{"formula": "bare (110) face of tungsten", "case": "reaction [C3H4F3S]* + Hf(NMe2)4 → NMe2* + [C3H4F3S]Hf(NMe2)3 (Hf(NMe2)4 = tetrakis(dimethylamido)hafnium) at a full inhibitor layer of CF3C2H4SH (bound by CF3C2H4SH → C3H4SF3* + ½ H2; 6.1 per nm²), less one molecule per cell,, 1.48 nm² supercell, gas pressure 10 Pa", "xc": "transition-state theory on rev-vdW-DF2//r²SCAN+rVV10", "remark": "not checked against measurements; an inhibitor lifts off the surface, over an unknown barrier; from a constrained structure, not a true saddle; the reference layer relaxed to a lower form; with estimated vibrations", "log10 of the surface reaction rate constant relative to the adsorbed state, k in s⁻¹, T = 250 °C": -60.7}
{"formula": "amorphous HfO2 with 6.7×10¹⁴ OH/cm²", "case": "reaction HfCl4 → HfCl3* + Cl* at a full inhibitor layer of benzenethiol (bound by PhSH + OH* → C6H5S* + H2O; 4.2 per nm²), less one molecule per cell,, 1.19 nm² supercell, gas pressure 10 Pa", "xc": "transition-state theory on ωB97M-V//r²SCAN+rVV10", "remark": "not checked against measurements; one patch of a glass that a learned potential made; the top may be a constrained point on the way into the layer; with estimated vibrations", "log10 of the surface reaction rate constant relative to the adsorbed state, k in s⁻¹, T = 250 °C": 2.9}
{"formula": "bare (111) face of copper", "case": "reaction Ru(tmm)(CO)3 → Ru(tmm)(CO)2* + CO* (Ru(tmm)(CO)3 = tricarbonyl(trimethylenemethane)ruthenium) at a full inhibitor layer of pyridine (bound by pyridine → C5H4N* + ½ H2; 4.7 per nm²), less one molecule per cell,, 1.48 nm² supercell, gas pressure 10 Pa", "xc": "transition-state theory on rev-vdW-DF2//r²SCAN+rVV10", "remark": "not checked against measurements; an unconfirmed saddle; the inhibitors move aside, over an unknown barrier; with estimated vibrations", "log10 of the surface reaction rate constant relative to the adsorbed state, k in s⁻¹, T = 250 °C": -6.9, "log10(k_rev/s⁻¹) at 250 °C": 9.7, "log10 of the forward rate per site in s⁻¹ at 250 °C, ignoring the reverse reaction": -16.7}
{"formula": "bare (0001) face of ruthenium", "case": "reaction [C6H6N]* + Hf(MeCp)2Me2 → Me* + [C6H6N]Hf(MeCp)2Me* (Hf(MeCp)2Me2 = dimethylbis(methylcyclopentadienyl)hafnium) at a full inhibitor layer of aniline (bound by aniline → C6H6N* + ½ H2; 1.9 per nm²), 1.57 nm² supercell, gas pressure 10 Pa", "xc": "transition-state theory on optB88-vdW//r²SCAN+rVV10", "remark": "not checked against measurements; an unconfirmed saddle; with estimated vibrations", "log10 of the surface reaction rate constant relative to the adsorbed state, k in s⁻¹, T = 250 °C": 9.4}
{"formula": "amorphous SiO2 with 4.1×10¹⁴ OH/cm²", "case": "reaction O-[C3H9Si]* + Y(MeCp)3 → O-Y(MeCp)2* + [C3H9Si]MeCp (Y(MeCp)3 = tris(methylcyclopentadienyl)yttrium) at a full inhibitor layer of (dimethylamino)trimethylsilane (bound by SiMe3(NMe2) + H* → SiC3H9* + C2H7N; 2.8 per nm²), 1.45 nm² supercell, gas pressure 10 Pa", "xc": "transition-state theory on rev-vdW-DF2//r²SCAN+rVV10", "remark": "not checked against measurements; a higher saddle may lie on the way; one patch of a glass that a learned potential made; the slab has a lower form; with estimated vibrations", "log10 of the surface reaction rate constant relative to the adsorbed state, k in s⁻¹, T = 250 °C": -23.8}
{"formula": "TiN(100) (clean surface)", "case": "reaction [C6H5N]H* + MoO2(acac)2 → [C6H5N]MoO(OH)(acac)2* (MoO2(acac)2 = bis(acetylacetonato)dioxomolybdenum) at a full inhibitor layer of aniline (bound by aniline → C6H6N* + ½ H2; 4.5 per nm²), 1.78 nm² supercell, gas pressure 10 Pa", "xc": "transition-state theory on optB88-vdW//r²SCAN+rVV10", "remark": "not checked against measurements; from a constrained structure, not a true saddle; its electronic state is in doubt; with estimated vibrations", "log10 of the surface reaction rate constant relative to the adsorbed state, k in s⁻¹, T = 250 °C": -38.1}